Simulation summary

Formula & Symmetry & Case & Theory & Compression modulus [GPa] & measured \\
\hline
HgS & No. 160 & in the unit cell of CdS & SOGGA & 70 & unstrained HgS (phase not stated): bulk modulus 68.6 GPa \\
Zr2GaB & No. 166 & - & SevenNet-l3i5 (machine-learned potential) & 106 & - \\